Simulation summary

[DFT-r2SCAN] Ca2RhRuSi2 (space group P-4m2): C11 = 200 GPa, C12 = 65.2 GPa, C13 = 43.3 GPa, C33 = 81.9 GPa, C44 = 42.5 GPa, C66 = 97.2 GPa
[DFT-HSE06] LiNbCl6 (space group R-3): computed E_g = 3.13 eV
[r2SCAN+rVV10] Br6Na2PbSr (space group R3): VB1–VB2 splitting = 0.48 eV
[r2SCAN shifted to the HSE06 gap] NaGdTiO4 (space group Pbcm): optical absorption edge at 1 μm⁻¹ (direct transitions only) = 4.30 eV, computed excess of the optical onset over the energy gap = 0.08 eV, optical absorption edge at 10 μm⁻¹ (direct transitions only) = 5.62 eV, optical absorption coefficient for vertical transitions at a wavelength of 589 nm = 0.00 per μm, ideal solar conversion efficiency of a 0.5 micron thick PV cell without phonon-assisted absorption = 0.0 %
[DFT-r2SCAN] Sr4Ag2N (space group I4/mmm): imaginary part of the dielectric constant due to interband transitions at 0.5 eV = 17, imaginary part of the dielectric constant due to interband transitions at 0.75 eV = 13, imaginary part of the dielectric constant due to interband transitions at 1 eV = 25, imaginary part of the dielectric constant due to interband transitions at 1.25 eV = 23, imaginary part of the dielectric constant due to interband transitions at 1.5 eV = 6.6, imaginary part of the dielectric constant due to interband transitions at 2 eV = 6.8
[DFT-r2SCAN] antiperovskite AgMn3N (space group Pm-3m): imaginary part of the dielectric constant due to interband transitions at 0.5 eV = 19, imaginary part of the dielectric constant due to interband transitions at 0.75 eV = 16, imaginary part of the dielectric constant due to interband transitions at 1 eV = 14, imaginary part of the dielectric constant due to interband transitions at 1.25 eV = 14, imaginary part of the dielectric constant due to interband transitions at 1.5 eV = 14, imaginary part of the dielectric constant due to interband transitions at 2 eV = 18
[DFT-r2SCAN] C6ScZr5 (space group C2/m): shear modulus μ = 153 GPa, Young's modulus of elasticity = 371 GPa, Poisson's ratio σ = 0.22, crystallographic density D_x = 6.09 g/cm3, modulus of hydrostatic compression = 217 GPa, A_U = 0.01
[DFT-r2SCAN] Ca2Ga3Ru2 (space group C2/m): lightness in the CIE L*a*b* color space = 76, colour parameter a* = 2, b* coordinate in CIELAB colour space = 8, C* (CIELAB color) = 9
[DFT-r2SCAN] Mn2Au6Al (space group P42/mnm): total magnetic moment per atom = 0.00 μ_B/atom
[DFT-r2SCAN] CoNi2Sc3 (space group Cmmm): nearest-neighbour Sc–Co distance = 2.72 Å, nearest-neighbour Sc–Ni distance = 2.72 Å
[DFT-r2SCAN] BiSc6Se3 (space group P21/m): 6s-projected electron count per Bi site in the occupied bands = 1.6, occupied Bi 6s band center relative to the Fermi level = -11.70 eV, 6p-projected electron count per Bi site in the occupied bands = 3.9, occupied Bi 6p band center relative to the Fermi level = -3.24 eV, 3d-projected electron count per Sc site in the occupied bands = 2.0, occupied Sc 3d band center relative to the Fermi level = -1.94 eV
[r2SCAN+rVV10] C17H20O3 (space group P-1): nearest-neighbour C–H distance = 1.08 Å, nearest-neighbour C–O distance = 1.22 Å, closest C–C contact distance = 1.38 Å
[DFT-r2SCAN] ScSb2 (space group Pnma): imaginary part of the dielectric constant due to interband transitions at 0.5 eV = 56, imaginary part of the dielectric constant due to interband transitions at 0.75 eV = 30, imaginary part of the dielectric constant due to interband transitions at 1 eV = 24, imaginary part of the dielectric constant due to interband transitions at 1.25 eV = 25, imaginary part of the dielectric constant due to interband transitions at 1.5 eV = 23, imaginary part of the dielectric constant due to interband transitions at 2 eV = 27
[DFT-r2SCAN] Hf2In3N3Zr4 (space group C2/c): ΔE_f = -1.20 eV atom⁻¹
[DFT-r2SCAN] CoNi2Si (space group P21/m): paramagnetic Curie–Weiss temperature = 133 K
[DFT-r2SCAN] Mg2Ni3Sb (space group R-3m): 3d-projected electron count per Ni site in the occupied bands = 9.0, occupied Ni 3d band center relative to the Fermi level = -1.89 eV, 5s-projected electron count per Sb site in the occupied bands = 1.6, occupied Sb 5s band center relative to the Fermi level = -11.08 eV, 5p-projected electron count per Sb site in the occupied bands = 4.0, occupied Sb 5p band center relative to the Fermi level = -5.03 eV
[DFT-r2SCAN] K4O4Os (space group I4/m): average Bader charge of K = 0.82 e, average Bader charge of Os = 1.51 e, average Bader charge of O = -1.20 e
[DFT-r2SCAN] GaPd2Sm (space group Pnma): unscreened free-carrier plasma energy ħω_p = 3.30 eV, minimum principal-axis bare plasma energy ħω_p,min = 2.91 eV, lowest plasmon energy = 12.51 eV, quasi-static Q_LSPR (−ε_1/ε_2) at 633 nm = 0.11, solar absorptance α_s (opaque) = 43 %, daylight transmission at 10 nm thickness = 26 %
[DFT-HSE06] F6MgMn2 (space group R-3): computed minimum direct band gap = 5.10 eV
[r2SCAN+U+rVV10] MnMoO6Te (space group P21212): CBM effective mass = 1.60 m₀
[DFT-r2SCAN] BBa2Pt6Sn (space group R-3m): plasma energy = 3.17 eV, Fermi-surface rms average of v_F = 5.54 ×10⁵ m/s, bulk resistivity × electron mean free path = 29.5 ×10⁻¹⁶ Ω m², lowest plasma frequency ω_p = 2.10 eV, ħω_p (max) = 3.58 eV, ρ_0λ along the best axis = 23.8 ×10⁻¹⁶ Ω m²
[r2SCAN+rVV10] BaBr4CsNa (space group P21/m): average Bader charge of Cs = 0.86 e, average Bader charge of Na = 0.85 e, average Bader charge of Ba = 1.57 e, average Bader charge of Br = -0.82 e
[DFT-r2SCAN] PdTbZn (space group P-62m): 5d-projected electron count per Tb site in the occupied bands = 2.3, occupied Tb 5d band center relative to the Fermi level = -2.41 eV, 4d-projected electron count per Pd site in the occupied bands = 9.4, occupied Pd 4d band center relative to the Fermi level = -3.57 eV, 3d-projected electron count per Zn site in the occupied bands = 10, occupied Zn 3d band center relative to the Fermi level = -7.29 eV
[DFT-r2SCAN] Ba2CaNiSr (space group P4/mmm): worst-axis ρ_0λ = 35.3 ×10⁻¹⁶ Ω m²